Calculated properties

| Crystal | Space group | Case | Theory | Remark | Result | lab value |
|---|---|---|---|---|---|---|
| dhcp Al | P63/mmc | - | PBEsol | - | unit-cell edge length a 2.837 Å; c 9.325 Å; ρ 2.758 g/cm3; average nearest-neighbor distance 2.837 Å; shortest Al–neighbor distance in the first coordination shell 2.837 Å; maximum first-shell bond length around aluminum 2.849 Å | Al (Fm-3m): density 2.699 g/cm³ (99.996% Al) |
| Li4CaMgSi2 | R3m | biaxial ε∥ = -1%, (0001) plane | PBEsol | - | unit-cell edge length a 4.444 Å; c 25.60 Å; ρ 1.688 g/cm3; average nearest-neighbor distance 2.636 Å; shortest Ca–neighbor distance in the first coordination shell 2.845 Å; maximum first-shell bond length around calcium 3.356 Å | - |
| Na2La2Si3O10 | I4/mmm | - | r2SCAN | - | unit-cell edge length a 3.527 Å; c 29.37 Å; ρ 5.162 g/cm3; average nearest-neighbor distance 1.892 Å; shortest Na–neighbor distance in the first coordination shell 2.282 Å; maximum first-shell bond length around sodium 2.507 Å | - |
| ordered Sc0.5Ga0.25Al0.25N | P3m1 | biaxial ε∥ = +1.6%, (0001) plane | PBEsol | - | unit-cell edge length a 3.370 Å; c 20.64 Å; ρ 3.971 g/cm3; average nearest-neighbor distance 1.980 Å; shortest N–neighbor distance in the first coordination shell 1.871 Å; maximum first-shell bond length around nitrogen 2.131 Å | - |
| Y2ScIn3N6 | C2 | +1.6% uniaxial strain along [001] | r2SCAN | - | unit-cell edge length a 5.829 Å; cell parameter along the b axis 9.882 Å; c 5.915 Å; ρ 6.786 g/cm3; average nearest-neighbor distance 2.313 Å; shortest N–neighbor distance in the first coordination shell 2.280 Å | - |
| RuRhCo2 | Cm | biaxial ε∥ = -1%, (010) plane | PBE | - | unit-cell edge length a 9.381 Å; cell parameter along the b axis 2.671 Å; c 4.438 Å; ρ 10.88 g/cm3; average nearest-neighbor distance 2.528 Å; shortest Co–neighbor distance in the first coordination shell 2.503 Å | - |
| Al4Te2SeS | Pm | +1% biaxial strain in the (100) plane | PBE | - | unit-cell edge length a 6.084 Å; cell parameter along the b axis 4.017 Å; c 9.618 Å; ρ 3.350 g/cm3; average nearest-neighbor distance 2.505 Å; shortest Al–neighbor distance in the first coordination shell 2.340 Å | - |
| Pb3SSe2 | C2/m | +1.2% biaxial strain in the (001) plane | r2SCAN | doubtful | unit-cell edge length a 7.571 Å; strain perpendicular to the (001) plane -1.220 % | - |